At the r²SCAN+rVV10 level, orthorhombic Sr2BiGaSe5 (Cmc21, #36) shows an electron effective mass along a of 0.14 mₑ, an effective mass of electrons along the crystallographic c axis of 0.31 mₑ and an electron effective mass along [010] of 0.57 mₑ.

At the r²SCAN+rVV10 level, monoclinic NaIn2NpCl6 (C2/m, #12) shows a m_e* (7° from [100]) of 1.0 mₑ, an electron effective mass along [010] of 1.8 mₑ and an electron m* at 7° relative to the a–b plane normal of 5.4 mₑ.

At the r2SCAN meta-GGA level, trigonal GdMgCuAs2 (P3m1, #156) shows an in-plane electron effective mass m*_ab of 0.59 mₑ and an effective mass of electrons along the crystallographic c axis of 0.69 mₑ.

At the r2SCAN meta-GGA level, H-lanthanum borate (P21/m, #11) shows an electron effective mass along [010] of 1.9 mₑ, an electron m* at 3° relative to the a–b plane normal of 2.8 mₑ and a m_e* (3° from [100]) of 9.1 mₑ.

According to r²SCAN+rVV10, orthorhombic In(NH3)F3 (Aem2, #39) has an effective mass of electrons along the crystallographic c axis of 0.52 mₑ, an electron effective mass along [010] of 0.54 mₑ and an electron effective mass along a of 0.54 mₑ.

At the r²SCAN+rVV10 level, orthorhombic SrZnSnSe4 (Ama2, #40) shows an effective mass of electrons along the crystallographic c axis of 0.59 mₑ, an electron effective mass along a of 0.93 mₑ and an electron effective mass along [010] of 1.8 mₑ.

At the r2SCAN meta-GGA level, orthorhombic FeBeSi (Fdd2, #43) shows an electron effective mass along [010] of 1.9 mₑ, an effective mass of electrons along the crystallographic c axis of 3.3 mₑ and an electron effective mass along a of 3.6 mₑ.

According to r2SCAN meta-GGA, rhombohedral Na4CrTi3S8 (R3m, #160) has an in-plane electron effective mass m*_ab of 0.68 mₑ and an effective mass of electrons along the crystallographic c axis of 2.3 mₑ.